Simulation summary

Li5Tl3Br12 [P1]
functional: r²SCAN+rVV10
D_calc: 4.98 g/cc
energy relative to competing phases: 32 meV atom⁻¹
cohesive energy: 2.81 eV/atom

Na₆BiAs [P4/nmm]
functional: r²SCAN+rVV10
D_calc: 3.58 g/cc
energy relative to competing phases: 30 meV atom⁻¹
cohesive energy: 2.04 eV/atom

YIr₂Si₂ [P4/nmm]
functional: r²SCAN+rVV10
net magnetization: 0.00 μB per atom

pyrargyrite Ag3SbS3 [R3c]
functional: r²SCAN+rVV10
enthalpy of formation: -0.09 eV/atom
observed: formation enthalpy = -141 kJ/mol (298 K, EMF)